DFT results

## SiOCH, modeled as methylated amorphous SiO₂ with 2.8 Si-CH₃ and 1.4 OH per nm², reaction Mo(MeCp)(CO)2(NO) → Mo(MeCp)(CO)(NO)* + CO (Mo(MeCp)(CO)2(NO) = dicarbonyl(methylcyclopentadienyl)(nitrosyl)molybdenum), 10 Pa gas pressure, 1.45 nm² cell
transition-state theory on rev-vdW-DF2//r2SCAN+rVV10 results
remark: this method missed its lab check on sticking probabilities; from a constrained structure, not a true saddle; one patch of a glass that a learned potential made; the slab may have a lower form; with estimated vibrations
log10 of the rate constant of the reaction from the adsorbed state in s⁻¹ (250 °C): -3.7

## NH₂/NH-terminated amorphous Si₃N₄ (4.3 NH₂/nm², 4.3 NH/nm²), reaction [C2F3O2]* + HfCp(NMe2)3 → NMe2* + [C2F3O2]Hf(C5H5)(NMe2)2 (HfCp(NMe2)3 = (cyclopentadienyl)tris(dimethylamido)hafnium) at a full inhibitor layer of CF3COOH (bound by CF3COOH + NH2* → C2O2F3* + NH3; 3.4 per nm²), less one molecule per cell,, 10 Pa gas pressure, 1.16 nm² cell
transition-state theory on optB88-vdW//r2SCAN+rVV10 results
remark: not checked against measurements; a higher saddle may lie on the way; an unconfirmed saddle; its edge-sharing tetrahedra may be unusually reactive; one patch of a glass that a learned potential made; the slab has a lower form; with estimated vibrations
log10 of the rate constant of the reaction from the adsorbed state in s⁻¹ (250 °C): -23.9